Calculations on phosphorus at the silicon position paired with scandium at the silicon position (PSi–ScSi) in 4H-carborundum (in its lowest form at each charge) with HSE06 hybrid DFT (remark: not checked against measurements) yield a defect level E(+1/0) − Ev, hydrostatic strain with ΔV/V₀ = -1.5% of 0.191 eV, a defect level E(+1/0) − Ev, hydrostatic strain with ΔV/V₀ = +1.5% of 0.167 eV, a thermodynamic transition level ε(+1/0) relative to the valence band maximum under -2% biaxial strain in the (001) plane of 0.137 eV, a thermodynamic transition level ε(+1/0) relative to the valence band maximum under +2% biaxial strain in the (001) plane of 0.054 eV, a CTL (+1/0) from the valence band edge at -1% strain, [100] uniaxial loading, most favourable orientation of 0.126 eV and a CTL (+1/0) from the valence band edge at +1% strain, [100] uniaxial loading, most favourable orientation of 0.136 eV.

Calculations on the gas-phase proton-transfer reaction GaFI₂ + HI → GaI₃ + HF with transition-state theory with Eckart tunneling on ωB97M-V//ωB97X-D3(BJ) (remark: this method missed its lab check on rates; overstated, as the saddle lies below the reactants) yield a log10 k_HPL at 100 °C (k in cm³/molecule/s) of -12.9, a log10 k_HPL at 200 °C (k in cm³/molecule/s) of -13.1, a log10 k_HPL at 300 °C (k in cm³/molecule/s) of -13.2 and a log10 k_HPL at 400 °C (k in cm³/molecule/s) of -13.2.

With r2SCAN-D4/SMD//B3LYP-D4, we obtain for aqueous-phase H₃PO₄ attack cleaving the Ti–N linkage of the TiF₃-NHTi(OH)₃ cluster representing an oxidized titanium nitride surface (3 further explicit waters, etchant at 1 mol/L, a path on which the metal first binds the new group) (remark: this method missed its lab check; includes the metal's uptake of water; the metal may hold too few waters; forms with a further bridge, which can be much lower, were left out) a Gibbs free energy of the reactant complex relative to the separated reactants at 25 °C of -78.5 kJ/mol, a Gibbs free energy of the first transition state (Ti-O bond formation) relative to the separated reactants at 25 °C of -64.6 kJ/mol, a ΔG(separated reactants → intermediate) at 25 °C, with the bond still intact and a new ligand other than water on the metal of -106.5 kJ/mol and a Gibbs free energy of the product complex relative to the separated reactants at 25 °C of -169.0 kJ/mol.

Calculations on gaseous CoH(CH3O)(CO)3 with ωB97M-V//ωB97X-D3(BJ) yield a ground-state spin multiplicity of 2.